Computed values

SnPb3SeS3 (No. 221); PBE (remark: doubtful: the cell and its end members may not have kept one structure); formation energy referenced to the Pm-3m phases of Pb4SeS3 and Sn4SeS3: 9.717 meV atom⁻¹
β-tin nitride; PBE0@PBE; calculated largest E_g near the Fermi energy: 1.956 eV; calculated occupied-unoccupied gap: 1.956 eV [observed: Sn3N4 (γ, spinel, Fd-3m): band gap 1.6 eV (direct, approximate)]
Ti2NbN3 (No. 139); PET-OMat-S (machine-learned potential) (remark: without LO-TO splitting); highest Γ-point phonon frequency: 564 cm⁻¹
yttrium hexaboride (No. 221), neutral interstitial C (C_{i}), 28-atom cell; PBEsol; greatest distance moved by any host atom: 0.518 Å
thallium tetrafluoroaluminate (No. 123), O substitutional on F (OF) (1-fold site), 12.5% O; LDA (remark: doubtful: the moment doesn't fit the electron count, so bands are partly filled on this k-mesh); total magnetization of the cell: 0.601 Bohr magnetons; largest atomic spin magnetic moment: 0.406 Bohr magnetons
MgGeTi2O6 (No. 146), neutral Ge vacancy (VGe), 40-atom cell, from the pure elements; LDA (remark: doubtful: it includes the strain energy of another functional's geometry); defect formation energy: -0.23 eV
Ba3Zr2SnO9 (No. 65); PBE (remark: doubtful); average electron effective mass: 0.76 m0
K2HN (No. 160); PBE; average electron effective mass: 0.30 m0